| Compound | Space group | Theory | Volume [Å³ per atom] |
|---|---|---|---|
| La₂Y₄Sn₃O₂ | I4/mmm | r²SCAN | 25.8 |